Relaxed structures from a DFT study of Cr at the coincidence interface of Mo(110) with Si-terminated 3C-SiC(111)

They can include metastable forms and reference structures, such as a clean host or a free molecule. Learned potentials proposed many of the starting structures, and made any amorphous part.

A slab (C40CrMo70Si40, net moment 4 μB), relaxed in r2SCAN with the first 32 atoms held:
151
Lattice="-2.7286 7.7175 0 -10.9142 0 0 0 0 34.14" pbc="T T F"
Si -5.492 0.038 13.994
Si -0.035 0.038 13.994
Si -10.912 3.148 14.042
Si -5.455 3.148 14.042
Si -8.202 4.701 14.045
Si -2.745 4.701 14.045
Si -10.917 6.227 13.978
Si -5.46 6.227 13.978
Si -8.182 1.572 14.055
Si -2.725 1.572 14.055
C -7.278 0.025 14.513
C -1.821 0.025 14.513
C -10.006 4.699 14.537
C -4.549 4.699 14.537
C -12.711 6.24 14.628
C -7.254 6.24 14.628
C -7.26 3.145 14.731
C -1.803 3.145 14.731
C -10.028 1.592 14.758
C -4.571 1.592 14.758
Mo -12.339 5.031 16.548
Mo -6.882 5.031 16.548
Mo -11.343 2.441 16.65
Mo -8.581 2.448 16.601
Mo -5.886 2.441 16.65
Mo -3.124 2.448 16.601
Mo -13.046 7.61 16.584
Mo -10.358 7.602 16.65
Mo -7.589 7.61 16.584
Mo -4.901 7.602 16.65
Mo -9.587 5.02 16.657
Mo -4.13 5.02 16.657
Cr -10.052 1.586 4.694
Si -10.941 0.093 6.485
Si -5.519 0.053 6.496
Si -8.3 1.589 6.486
Si -2.771 1.589 6.495
Si -10.944 3.089 6.482
Si -5.52 3.134 6.499
Si -8.242 4.671 6.492
Si -2.78 4.679 6.505
Si -10.976 6.224 6.494
Si -5.501 6.23 6.497
C -7.33 0.054 7.08
C -1.849 0.051 7.09
C -4.59 1.594 7.085
C -7.333 3.123 7.084
C -1.855 3.135 7.082
C -10.053 4.673 7.073
C -4.595 4.678 7.089
C -12.784 6.23 7.085
C -7.319 6.223 7.077
C -10.055 1.594 7.242
Si -7.317 0.05 8.989
Si -1.849 0.051 8.995
Si -4.586 1.595 8.992
Si -7.323 3.13 8.992
Si -1.855 3.132 8.992
Si -10.042 4.675 8.986
Si -4.584 4.679 8.993
Si -12.767 6.226 8.992
Si -7.31 6.221 8.985
Si -10.046 1.594 9.063
C -9.118 0.046 9.627
C -3.665 0.053 9.597
C -6.401 1.59 9.612
C -0.954 1.591 9.642
C -9.125 3.146 9.64
C -3.67 3.138 9.613
C -11.852 4.673 9.6
C -6.397 4.671 9.598
C -9.119 6.221 9.598
C -3.661 6.222 9.609
Si -9.108 0.044 11.507
Si -3.656 0.05 11.493
Si -6.395 1.594 11.511
Si -0.945 1.593 11.526
Si -9.118 3.146 11.528
Si -3.664 3.14 11.516
Si -11.843 4.674 11.497
Si -6.387 4.676 11.496
Si -9.115 6.217 11.5
Si -3.657 6.218 11.505
C -10.914 0.052 12.115
C -5.457 0.052 12.108
C -8.212 1.605 12.146
C -2.762 1.604 12.148
C -10.938 3.124 12.143
C -5.48 3.125 12.136
C -8.182 4.679 12.135
C -2.728 4.674 12.13
C -10.931 6.215 12.086
C -5.477 6.22 12.08
Mo -9.497 1.16 18.833
Mo -6.761 1.179 18.796
Mo -4.041 1.159 18.834
Mo -1.302 1.177 18.792
Mo -10.442 3.725 18.786
Mo -7.707 3.746 18.821
Mo -4.986 3.727 18.783
Mo -2.249 3.745 18.821
Mo -11.346 6.299 18.824
Mo -8.592 6.313 18.837
Mo -5.893 6.299 18.827
Mo -3.132 6.312 18.839
Mo -11.334 2.451 21.037
Mo -8.604 2.45 21.036
Mo -5.872 2.451 21.038
Mo -3.147 2.45 21.014
Mo -12.23 5.015 21.046
Mo -6.783 5.022 21.03
Mo -13.149 7.593 21.026
Mo -7.703 7.6 21.042
Mo -9.512 5.035 21.053
Mo -4.053 5.028 21.051
Mo -10.423 7.585 21.06
Mo -4.968 7.592 21.059
Mo -1.328 1.166 23.25
Mo -6.786 1.148 23.275
Mo -9.514 1.165 23.275
Mo -4.065 1.155 23.276
Mo -7.694 3.736 23.274
Mo -4.963 3.732 23.255
Mo -2.229 3.745 23.274
Mo -10.42 3.751 23.279
Mo -11.332 6.318 23.285
Mo -8.604 6.298 23.287
Mo -5.883 6.312 23.255
Mo -3.139 6.306 23.256
Mo -8.603 2.449 25.471
Mo -5.891 2.444 25.495
Mo -3.146 2.449 25.511
Mo -11.316 2.457 25.494
Mo -12.245 5.034 25.541
Mo -9.524 5.028 25.523
Mo -6.797 5.028 25.505
Mo -4.065 5.026 25.479
Mo -13.139 7.589 25.504
Mo -10.413 7.59 25.524
Mo -7.691 7.583 25.541
Mo -4.957 7.59 25.48
Mo -1.293 1.119 27.631
Mo -9.601 1.227 27.611
Mo -4.001 1.184 27.569
Mo -6.818 1.296 27.572
Mo -10.393 3.603 27.568
Mo -7.603 3.671 27.614
Mo -2.292 3.716 27.568
Mo -5.001 3.778 27.63
Mo -5.764 6.287 27.634
Mo -3.257 6.33 27.633

A slab (C40CrMo69Si40, net moment 2 μB), relaxed in r2SCAN with the first 32 atoms held:
150
Lattice="-2.7286 7.7175 0 -10.9142 0 0 0 0 34.14" pbc="T T F"
Si -5.492 0.038 13.994
Si -0.035 0.038 13.994
Si -10.912 3.148 14.042
Si -5.455 3.148 14.042
Si -8.202 4.701 14.045
Si -2.745 4.701 14.045
Si -10.917 6.227 13.978
Si -5.46 6.227 13.978
Si -8.182 1.572 14.055
Si -2.725 1.572 14.055
C -7.278 0.025 14.513
C -1.821 0.025 14.513
C -10.006 4.699 14.537
C -4.549 4.699 14.537
C -12.711 6.24 14.628
C -7.254 6.24 14.628
C -7.26 3.145 14.731
C -1.803 3.145 14.731
C -10.028 1.592 14.758
C -4.571 1.592 14.758
Mo -12.339 5.031 16.548
Mo -6.882 5.031 16.548
Mo -11.343 2.441 16.65
Mo -8.581 2.448 16.601
Mo -5.886 2.441 16.65
Mo -3.124 2.448 16.601
Mo -13.046 7.61 16.584
Mo -10.358 7.602 16.65
Mo -7.589 7.61 16.584
Mo -4.901 7.602 16.65
Mo -9.587 5.02 16.657
Mo -4.13 5.02 16.657
Si -5.511 0.048 6.502
Si -0.054 0.048 6.502
Si -8.242 1.587 6.505
Si -2.785 1.587 6.505
Si -10.969 3.136 6.501
Si -5.512 3.136 6.501
Si -8.239 4.677 6.5
Si -2.781 4.677 6.5
Si -10.966 6.224 6.502
Si -5.509 6.224 6.502
C -7.318 0.047 7.099
C -1.861 0.047 7.099
C -10.051 1.594 7.099
C -4.594 1.594 7.099
C -7.324 3.131 7.096
C -1.867 3.131 7.096
C -10.049 4.68 7.095
C -4.592 4.68 7.095
C -12.776 6.221 7.094
C -7.318 6.221 7.094
Si -7.311 0.047 8.999
Si -1.854 0.047 8.999
Si -10.044 1.594 9.001
Si -4.587 1.594 9.001
Si -7.317 3.132 8.998
Si -1.86 3.132 8.998
Si -10.041 4.679 8.997
Si -4.584 4.679 8.997
Si -12.766 6.221 8.996
Si -7.309 6.221 8.996
C -9.122 0.054 9.605
C -3.665 0.054 9.605
C -6.401 1.59 9.619
C -0.944 1.59 9.62
C -9.128 3.137 9.62
C -3.671 3.137 9.62
C -11.852 4.671 9.606
C -6.395 4.671 9.606
C -9.117 6.221 9.611
C -3.66 6.221 9.612
Si -3.654 0.05 11.498
Si -9.112 0.05 11.498
Si -6.394 1.593 11.516
Si -0.937 1.593 11.516
Si -9.121 3.14 11.52
Si -3.664 3.14 11.52
Si -11.844 4.675 11.501
Si -6.387 4.675 11.5
Si -9.115 6.217 11.507
Si -3.658 6.217 11.507
C -10.913 0.052 12.111
C -5.456 0.053 12.111
C -8.213 1.605 12.144
C -2.756 1.604 12.143
C -10.936 3.124 12.139
C -5.479 3.124 12.139
C -8.185 4.675 12.132
C -2.728 4.674 12.132
C -10.934 6.219 12.082
C -5.477 6.219 12.082
Mo -9.496 1.162 18.833
Mo -6.76 1.18 18.796
Mo -4.04 1.161 18.834
Mo -1.302 1.178 18.792
Mo -10.441 3.726 18.786
Mo -7.706 3.747 18.82
Mo -4.985 3.727 18.783
Mo -2.249 3.746 18.822
Mo -11.346 6.3 18.824
Mo -8.591 6.314 18.837
Mo -5.892 6.3 18.827
Mo -3.131 6.314 18.839
Mo -11.335 2.454 21.038
Mo -8.603 2.452 21.034
Mo -5.869 2.451 21.038
Mo -3.146 2.452 21.018
Mo -12.23 5.018 21.044
Mo -6.779 5.022 21.032
Mo -13.151 7.596 21.028
Mo -7.701 7.601 21.041
Mo -9.512 5.037 21.051
Mo -4.052 5.028 21.051
Mo -10.422 7.586 21.058
Mo -4.968 7.595 21.059
Mo -5.879 6.317 23.25
Mo -9.515 1.168 23.271
Mo -6.782 1.152 23.27
Mo -4.055 1.169 23.288
Mo -1.338 1.176 23.258
Mo -7.692 3.737 23.269
Mo -4.951 3.727 23.262
Mo -2.236 3.736 23.285
Mo -10.422 3.752 23.274
Mo -11.332 6.318 23.283
Mo -8.602 6.303 23.285
Mo -3.141 6.305 23.252
Mo -5.867 2.449 25.481
Mo -11.34 2.456 25.481
Mo -8.602 2.451 25.457
Cr -3.145 2.452 25.524
Mo -12.257 5.02 25.517
Mo -9.523 5.029 25.517
Mo -6.791 5.033 25.492
Mo -4.058 5.005 25.462
Mo -13.144 7.588 25.491
Mo -10.412 7.593 25.518
Mo -7.679 7.602 25.517
Mo -4.962 7.616 25.463
Mo -3.972 1.228 27.5
Mo -10.395 3.597 27.549
Mo -2.321 3.676 27.5
Mo -1.296 1.125 27.599
Mo -9.606 1.23 27.594
Mo -6.814 1.305 27.552
Mo -7.598 3.672 27.595
Mo -4.998 3.777 27.599
Mo -5.757 6.289 27.609
Mo -3.264 6.332 27.609

A slab (C40CrMo69Si40, net moment 2 μB), relaxed in r2SCAN with the first 32 atoms held:
150
Lattice="-2.7286 7.7175 0 -10.9142 0 0 0 0 34.14" pbc="T T F"
Si -5.492 0.038 13.994
Si -0.035 0.038 13.994
Si -10.912 3.148 14.042
Si -5.455 3.148 14.042
Si -8.202 4.701 14.045
Si -2.745 4.701 14.045
Si -10.917 6.227 13.978
Si -5.46 6.227 13.978
Si -8.182 1.572 14.055
Si -2.725 1.572 14.055
C -7.278 0.025 14.513
C -1.821 0.025 14.513
C -10.006 4.699 14.537
C -4.549 4.699 14.537
C -12.711 6.24 14.628
C -7.254 6.24 14.628
C -7.26 3.145 14.731
C -1.803 3.145 14.731
C -10.028 1.592 14.758
C -4.571 1.592 14.758
Mo -12.339 5.031 16.548
Mo -6.882 5.031 16.548
Mo -11.343 2.441 16.65
Mo -8.581 2.448 16.601
Mo -5.886 2.441 16.65
Mo -3.124 2.448 16.601
Mo -13.046 7.61 16.584
Mo -10.358 7.602 16.65
Mo -7.589 7.61 16.584
Mo -4.901 7.602 16.65
Mo -9.587 5.02 16.657
Mo -4.13 5.02 16.657
Si -5.511 0.048 6.502
Si -0.054 0.048 6.502
Si -8.242 1.587 6.505
Si -2.785 1.587 6.505
Si -10.969 3.136 6.501
Si -5.512 3.136 6.501
Si -8.239 4.677 6.5
Si -2.782 4.677 6.5
Si -10.966 6.224 6.502
Si -5.509 6.224 6.502
C -7.318 0.047 7.099
C -1.861 0.047 7.099
C -10.051 1.594 7.099
C -4.594 1.594 7.099
C -7.324 3.131 7.096
C -1.867 3.131 7.096
C -10.049 4.68 7.095
C -4.592 4.68 7.095
C -12.776 6.221 7.094
C -7.318 6.221 7.094
Si -7.311 0.047 8.998
Si -1.854 0.047 8.999
Si -10.044 1.594 9.001
Si -4.587 1.594 9.001
Si -7.317 3.132 8.998
Si -1.86 3.132 8.998
Si -10.041 4.679 8.997
Si -4.584 4.679 8.997
Si -12.766 6.221 8.996
Si -7.309 6.221 8.996
C -9.122 0.054 9.605
C -3.665 0.054 9.605
C -6.401 1.59 9.619
C -0.944 1.59 9.62
C -9.128 3.137 9.62
C -3.671 3.137 9.62
C -11.852 4.671 9.606
C -6.395 4.671 9.606
C -9.117 6.221 9.611
C -3.66 6.221 9.612
Si -3.654 0.05 11.498
Si -9.112 0.05 11.498
Si -6.394 1.593 11.516
Si -0.937 1.593 11.516
Si -9.121 3.14 11.52
Si -3.664 3.14 11.52
Si -11.844 4.674 11.501
Si -6.387 4.675 11.5
Si -9.115 6.217 11.507
Si -3.658 6.217 11.507
C -10.913 0.052 12.111
C -5.456 0.053 12.111
C -8.213 1.605 12.144
C -2.756 1.604 12.143
C -10.937 3.124 12.139
C -5.48 3.124 12.139
C -8.185 4.675 12.132
C -2.728 4.674 12.132
C -10.934 6.219 12.082
C -5.477 6.219 12.082
Mo -9.497 1.16 18.833
Mo -6.761 1.178 18.796
Mo -4.042 1.159 18.834
Mo -1.303 1.176 18.792
Mo -10.442 3.724 18.786
Mo -7.707 3.745 18.82
Mo -4.987 3.726 18.782
Mo -2.249 3.745 18.822
Mo -11.346 6.298 18.825
Mo -8.593 6.312 18.837
Mo -5.893 6.299 18.827
Mo -3.132 6.312 18.839
Mo -11.335 2.45 21.036
Mo -8.603 2.448 21.037
Mo -5.873 2.451 21.04
Mo -3.149 2.451 21.013
Mo -12.229 5.014 21.044
Mo -6.781 5.02 21.029
Mo -4.054 5.027 21.05
Mo -13.15 7.592 21.025
Mo -7.705 7.601 21.042
Mo -9.51 5.033 21.054
Mo -10.423 7.584 21.059
Mo -4.97 7.593 21.06
Mo -1.33 1.166 23.246
Mo -5.885 6.307 23.247
Mo -9.511 1.166 23.271
Mo -6.777 1.16 23.29
Mo -4.077 1.162 23.282
Mo -10.417 3.75 23.278
Mo -7.682 3.727 23.281
Mo -4.973 3.718 23.265
Mo -2.232 3.744 23.269
Mo -11.331 6.32 23.281
Mo -8.602 6.299 23.284
Mo -3.14 6.303 23.251
Mo -8.576 2.45 25.461
Cr -5.903 2.437 25.497
Mo -3.172 2.448 25.494
Mo -11.318 2.455 25.483
Mo -12.248 5.032 25.535
Mo -9.52 5.027 25.513
Mo -6.788 5.005 25.484
Mo -4.076 5.01 25.46
Mo -13.138 7.588 25.495
Mo -10.4 7.6 25.497
Mo -7.699 7.606 25.518
Mo -4.962 7.588 25.47
Mo -4.017 1.193 27.535
Mo -6.755 1.313 27.49
Mo -1.299 1.115 27.615
Mo -9.616 1.224 27.596
Mo -10.385 3.589 27.552
Mo -7.59 3.664 27.565
Mo -2.304 3.71 27.553
Mo -5.009 3.76 27.578
Mo -5.772 6.287 27.605
Mo -3.268 6.322 27.617

A slab (C40CrMo69Si40, net moment 2 μB), relaxed in r2SCAN with the first 32 atoms held:
150
Lattice="-2.7286 7.7175 0 -10.9142 0 0 0 0 34.14" pbc="T T F"
Si -5.492 0.038 13.994
Si -0.035 0.038 13.994
Si -10.912 3.148 14.042
Si -5.455 3.148 14.042
Si -8.202 4.701 14.045
Si -2.745 4.701 14.045
Si -10.917 6.227 13.978
Si -5.46 6.227 13.978
Si -8.182 1.572 14.055
Si -2.725 1.572 14.055
C -7.278 0.025 14.513
C -1.821 0.025 14.513
C -10.006 4.699 14.537
C -4.549 4.699 14.537
C -12.711 6.24 14.628
C -7.254 6.24 14.628
C -7.26 3.145 14.731
C -1.803 3.145 14.731
C -10.028 1.592 14.758
C -4.571 1.592 14.758
Mo -12.339 5.031 16.548
Mo -6.882 5.031 16.548
Mo -11.343 2.441 16.65
Mo -8.581 2.448 16.601
Mo -5.886 2.441 16.65
Mo -3.124 2.448 16.601
Mo -13.046 7.61 16.584
Mo -10.358 7.602 16.65
Mo -7.589 7.61 16.584
Mo -4.901 7.602 16.65
Mo -9.587 5.02 16.657
Mo -4.13 5.02 16.657
Si -5.511 0.048 6.502
Si -0.054 0.048 6.502
Si -8.242 1.587 6.505
Si -2.785 1.587 6.505
Si -10.969 3.136 6.501
Si -5.512 3.136 6.501
Si -8.239 4.677 6.5
Si -2.782 4.677 6.5
Si -10.966 6.224 6.502
Si -5.509 6.224 6.502
C -7.318 0.047 7.099
C -1.861 0.047 7.099
C -10.051 1.594 7.099
C -4.594 1.594 7.099
C -7.324 3.131 7.096
C -1.867 3.131 7.096
C -10.049 4.68 7.095
C -4.592 4.68 7.095
C -12.776 6.221 7.094
C -7.318 6.221 7.094
Si -7.311 0.047 8.998
Si -1.854 0.047 8.999
Si -10.044 1.594 9.001
Si -4.587 1.594 9.001
Si -7.317 3.132 8.998
Si -1.86 3.132 8.998
Si -10.041 4.679 8.997
Si -4.584 4.679 8.997
Si -12.766 6.221 8.996
Si -7.309 6.221 8.996
C -9.122 0.054 9.605
C -3.665 0.054 9.605
C -6.401 1.59 9.619
C -0.944 1.59 9.62
C -9.128 3.137 9.62
C -3.671 3.137 9.62
C -11.852 4.671 9.606
C -6.395 4.671 9.606
C -9.117 6.221 9.611
C -3.66 6.221 9.612
Si -3.654 0.05 11.498
Si -9.112 0.05 11.498
Si -6.394 1.593 11.516
Si -0.937 1.593 11.516
Si -9.121 3.14 11.52
Si -3.664 3.14 11.52
Si -11.844 4.675 11.501
Si -6.387 4.675 11.5
Si -9.115 6.217 11.507
Si -3.658 6.217 11.507
C -10.913 0.053 12.111
C -5.456 0.053 12.111
C -8.213 1.605 12.143
C -2.756 1.604 12.143
C -10.936 3.124 12.139
C -5.479 3.124 12.139
C -8.185 4.675 12.132
C -2.728 4.674 12.132
C -10.934 6.219 12.082
C -5.477 6.219 12.082
Mo -9.497 1.16 18.832
Mo -6.761 1.178 18.796
Mo -4.041 1.158 18.834
Mo -1.302 1.176 18.792
Mo -10.442 3.724 18.786
Mo -7.706 3.745 18.821
Mo -4.986 3.726 18.783
Mo -2.249 3.745 18.822
Mo -11.347 6.298 18.824
Mo -8.592 6.312 18.836
Mo -5.892 6.299 18.827
Mo -3.132 6.312 18.839
Mo -8.604 2.449 21.033
Mo -5.869 2.449 21.039
Mo -3.146 2.449 21.014
Mo -11.335 2.45 21.035
Mo -12.232 5.017 21.047
Mo -6.782 5.021 21.029
Mo -13.151 7.594 21.025
Mo -7.7 7.598 21.043
Mo -9.512 5.035 21.051
Mo -4.055 5.028 21.051
Mo -10.423 7.584 21.058
Mo -4.967 7.591 21.062
Mo -6.785 1.147 23.27
Mo -4.053 1.146 23.281
Mo -9.518 1.164 23.268
Mo -1.337 1.152 23.263
Mo -10.42 3.749 23.273
Mo -7.691 3.738 23.268
Mo -4.961 3.734 23.251
Mo -2.23 3.743 23.269
Mo -11.333 6.318 23.283
Mo -8.601 6.297 23.284
Mo -5.871 6.324 23.27
Mo -3.148 6.313 23.263
Mo -11.326 2.443 25.474
Mo -8.604 2.448 25.463
Mo -5.885 2.444 25.483
Mo -3.135 2.425 25.492
Mo -12.249 5.032 25.529
Mo -9.526 5.027 25.518
Mo -6.789 5.039 25.486
Mo -4.072 5.047 25.463
Mo -13.165 7.589 25.483
Mo -10.41 7.59 25.512
Mo -7.659 7.583 25.522
Cr -4.954 7.586 25.471
Mo -3.979 1.165 27.533
Mo -2.301 3.706 27.542
Mo -1.31 1.101 27.573
Mo -9.602 1.225 27.587
Mo -6.814 1.293 27.552
Mo -10.398 3.59 27.555
Mo -7.601 3.67 27.595
Mo -5.003 3.773 27.601
Mo -5.769 6.322 27.567
Mo -3.272 6.343 27.584

A slab (C40CrMo69Si40, net moment 4.7 μB), relaxed in r2SCAN with the first 32 atoms held:
150
Lattice="-2.7286 7.7175 0 -10.9142 0 0 0 0 34.14" pbc="T T F"
Si -5.492 0.038 13.994
Si -0.035 0.038 13.994
Si -10.912 3.148 14.042
Si -5.455 3.148 14.042
Si -8.202 4.701 14.045
Si -2.745 4.701 14.045
Si -10.917 6.227 13.978
Si -5.46 6.227 13.978
Si -8.182 1.572 14.055
Si -2.725 1.572 14.055
C -7.278 0.025 14.513
C -1.821 0.025 14.513
C -10.006 4.699 14.537
C -4.549 4.699 14.537
C -12.711 6.24 14.628
C -7.254 6.24 14.628
C -7.26 3.145 14.731
C -1.803 3.145 14.731
C -10.028 1.592 14.758
C -4.571 1.592 14.758
Mo -12.339 5.031 16.548
Mo -6.882 5.031 16.548
Mo -11.343 2.441 16.65
Mo -8.581 2.448 16.601
Mo -5.886 2.441 16.65
Mo -3.124 2.448 16.601
Mo -13.046 7.61 16.584
Mo -10.358 7.602 16.65
Mo -7.589 7.61 16.584
Mo -4.901 7.602 16.65
Mo -9.587 5.02 16.657
Mo -4.13 5.02 16.657
Si -5.511 0.048 6.502
Si -0.054 0.048 6.502
Si -8.242 1.587 6.505
Si -2.785 1.587 6.505
Si -10.969 3.136 6.501
Si -5.512 3.136 6.501
Si -8.239 4.677 6.5
Si -2.781 4.677 6.5
Si -10.966 6.224 6.502
Si -5.509 6.224 6.502
C -7.318 0.047 7.099
C -1.861 0.047 7.098
C -10.051 1.593 7.099
C -4.594 1.593 7.099
C -7.324 3.131 7.096
C -1.867 3.131 7.096
C -10.049 4.68 7.095
C -4.592 4.68 7.095
C -12.776 6.221 7.094
C -7.318 6.221 7.094
Si -7.311 0.047 8.998
Si -1.854 0.047 8.998
Si -10.044 1.594 9.001
Si -4.587 1.594 9.001
Si -7.317 3.132 8.998
Si -1.86 3.132 8.998
Si -10.041 4.679 8.997
Si -4.584 4.679 8.997
Si -12.766 6.221 8.996
Si -7.309 6.221 8.996
C -9.122 0.053 9.605
C -3.665 0.053 9.605
C -6.401 1.59 9.619
C -0.944 1.59 9.619
C -9.128 3.137 9.62
C -3.671 3.137 9.62
C -11.852 4.671 9.606
C -6.395 4.671 9.606
C -9.117 6.221 9.611
C -3.66 6.221 9.611
Si -9.112 0.05 11.498
Si -3.655 0.05 11.498
Si -6.394 1.593 11.516
Si -0.937 1.593 11.516
Si -9.121 3.14 11.52
Si -3.664 3.14 11.52
Si -11.844 4.674 11.501
Si -6.387 4.674 11.5
Si -9.115 6.217 11.507
Si -3.658 6.217 11.507
C -10.913 0.052 12.111
C -5.456 0.052 12.111
C -8.213 1.604 12.144
C -2.756 1.604 12.143
C -10.937 3.124 12.139
C -5.48 3.124 12.139
C -8.185 4.675 12.132
C -2.728 4.674 12.132
C -10.934 6.219 12.082
C -5.477 6.219 12.082
Mo -9.497 1.159 18.831
Mo -6.762 1.178 18.796
Mo -4.042 1.159 18.833
Mo -1.303 1.176 18.791
Mo -10.442 3.723 18.786
Mo -7.707 3.746 18.822
Mo -4.988 3.727 18.783
Mo -2.25 3.744 18.823
Mo -11.346 6.297 18.822
Mo -8.593 6.312 18.838
Mo -5.892 6.3 18.825
Mo -3.131 6.312 18.838
Mo -11.332 2.449 21.039
Mo -8.604 2.45 21.038
Mo -5.872 2.449 21.036
Mo -3.146 2.45 21.013
Mo -12.23 5.016 21.045
Mo -6.784 5.019 21.034
Mo -13.151 7.59 21.022
Mo -7.701 7.599 21.043
Mo -9.513 5.034 21.052
Mo -4.058 5.026 21.052
Mo -10.427 7.588 21.062
Mo -4.969 7.592 21.055
Mo -1.329 1.162 23.25
Mo -4.963 3.732 23.25
Mo -6.79 1.149 23.275
Mo -9.514 1.167 23.281
Mo -4.069 1.156 23.279
Mo -7.69 3.738 23.274
Mo -2.232 3.744 23.269
Mo -10.42 3.75 23.276
Mo -11.334 6.316 23.285
Mo -8.61 6.299 23.278
Mo -5.88 6.307 23.257
Mo -3.139 6.311 23.258
Mo -8.612 2.445 25.474
Mo -3.148 2.442 25.499
Mo -11.336 2.459 25.494
Mo -5.914 2.457 25.523
Mo -12.242 5.037 25.522
Mo -9.516 5.011 25.523
Mo -4.059 5.019 25.488
Mo -6.794 5.053 25.48
Mo -13.136 7.586 25.514
Mo -10.397 7.584 25.527
Mo -7.702 7.583 25.521
Mo -4.955 7.588 25.489
Mo -6.732 1.223 27.546
Mo -1.317 1.119 27.622
Mo -4.013 1.172 27.573
Mo -9.546 1.274 27.564
Mo -10.483 3.636 27.57
Mo -2.28 3.702 27.569
Mo -4.957 3.753 27.613
Mo -5.785 6.265 27.606
Mo -3.245 6.319 27.617
Cr -7.688 3.744 27.652

A slab (C40CrMo69Si40, net moment 4.7 μB), relaxed in r2SCAN with the first 32 atoms held:
150
Lattice="-2.7286 7.7175 0 -10.9142 0 0 0 0 34.14" pbc="T T F"
Si -5.492 0.038 13.994
Si -0.035 0.038 13.994
Si -10.912 3.148 14.042
Si -5.455 3.148 14.042
Si -8.202 4.701 14.045
Si -2.745 4.701 14.045
Si -10.917 6.227 13.978
Si -5.46 6.227 13.978
Si -8.182 1.572 14.055
Si -2.725 1.572 14.055
C -7.278 0.025 14.513
C -1.821 0.025 14.513
C -10.006 4.699 14.537
C -4.549 4.699 14.537
C -12.711 6.24 14.628
C -7.254 6.24 14.628
C -7.26 3.145 14.731
C -1.803 3.145 14.731
C -10.028 1.592 14.758
C -4.571 1.592 14.758
Mo -12.339 5.031 16.548
Mo -6.882 5.031 16.548
Mo -11.343 2.441 16.65
Mo -8.581 2.448 16.601
Mo -5.886 2.441 16.65
Mo -3.124 2.448 16.601
Mo -13.046 7.61 16.584
Mo -10.358 7.602 16.65
Mo -7.589 7.61 16.584
Mo -4.901 7.602 16.65
Mo -9.587 5.02 16.657
Mo -4.13 5.02 16.657
Si -5.511 0.048 6.502
Si -0.054 0.048 6.502
Si -8.242 1.587 6.505
Si -2.785 1.587 6.505
Si -10.969 3.136 6.501
Si -5.512 3.136 6.501
Si -8.239 4.677 6.5
Si -2.782 4.677 6.5
Si -10.966 6.224 6.502
Si -5.509 6.224 6.502
C -7.318 0.047 7.099
C -1.861 0.047 7.099
C -10.051 1.594 7.099
C -4.594 1.594 7.099
C -7.324 3.131 7.096
C -1.867 3.131 7.096
C -10.049 4.68 7.095
C -4.592 4.68 7.095
C -12.776 6.221 7.094
C -7.318 6.221 7.094
Si -7.311 0.047 8.999
Si -1.854 0.047 8.999
Si -10.044 1.594 9.001
Si -4.587 1.594 9.001
Si -7.317 3.132 8.998
Si -1.86 3.132 8.998
Si -10.041 4.679 8.997
Si -4.584 4.679 8.997
Si -12.766 6.221 8.996
Si -7.309 6.221 8.996
C -9.122 0.054 9.605
C -3.665 0.053 9.605
C -6.401 1.59 9.619
C -0.944 1.59 9.62
C -9.128 3.137 9.62
C -3.671 3.137 9.62
C -11.852 4.671 9.606
C -6.395 4.671 9.606
C -9.117 6.221 9.612
C -3.66 6.221 9.612
Si -9.112 0.05 11.498
Si -3.655 0.05 11.498
Si -6.394 1.593 11.516
Si -0.937 1.593 11.516
Si -9.121 3.14 11.52
Si -3.664 3.14 11.52
Si -11.844 4.674 11.501
Si -6.387 4.674 11.5
Si -9.115 6.217 11.507
Si -3.658 6.217 11.507
C -10.913 0.052 12.111
C -5.456 0.052 12.111
C -8.213 1.604 12.144
C -2.756 1.604 12.143
C -10.937 3.124 12.139
C -5.48 3.124 12.139
C -8.185 4.675 12.132
C -2.728 4.674 12.132
C -10.934 6.219 12.082
C -5.477 6.219 12.082
Mo -9.498 1.157 18.832
Mo -6.763 1.175 18.793
Mo -4.043 1.157 18.836
Mo -1.304 1.174 18.791
Mo -10.444 3.722 18.786
Mo -7.709 3.742 18.819
Mo -4.989 3.724 18.785
Mo -2.252 3.743 18.822
Mo -11.349 6.296 18.825
Mo -8.593 6.31 18.837
Mo -5.895 6.295 18.827
Mo -3.134 6.31 18.839
Mo -11.338 2.446 21.033
Mo -8.607 2.443 21.032
Mo -5.878 2.448 21.039
Mo -3.147 2.443 21.016
Mo -12.233 5.01 21.045
Mo -6.786 5.018 21.034
Mo -13.157 7.589 21.028
Mo -7.705 7.595 21.041
Mo -9.515 5.029 21.053
Mo -4.058 5.022 21.052
Mo -10.426 7.579 21.057
Mo -4.971 7.585 21.065
Mo -4.968 3.725 23.248
Mo -6.792 1.14 23.278
Mo -4.075 1.15 23.272
Mo -9.52 1.157 23.272
Mo -1.333 1.154 23.256
Mo -10.425 3.737 23.275
Mo -7.7 3.727 23.275
Mo -2.237 3.737 23.276
Mo -11.338 6.312 23.277
Mo -8.611 6.294 23.284
Mo -5.889 6.3 23.26
Mo -3.143 6.297 23.26
Mo -11.322 2.439 25.492
Mo -8.612 2.438 25.48
Mo -5.895 2.435 25.494
Mo -3.159 2.451 25.503
Mo -12.23 5.023 25.527
Mo -9.536 5.022 25.517
Mo -6.819 5.008 25.486
Mo -4.082 5.037 25.513
Mo -13.134 7.567 25.51
Mo -10.416 7.586 25.52
Mo -7.683 7.57 25.544
Mo -4.971 7.595 25.476
Mo -1.341 1.083 27.592
Mo -9.613 1.212 27.61
Mo -4.051 1.248 27.587
Mo -6.822 1.285 27.563
Mo -10.408 3.59 27.566
Mo -7.606 3.683 27.587
Mo -4.959 3.725 27.614
Mo -2.269 3.718 27.575
Mo -3.147 6.239 27.58
Cr -5.88 6.324 27.685
